[DFT-PBEsol] Ti3Co2Ge4 (space group C2/m): mean distance between the Ti site and its first-shell neighbors = 2.768 Å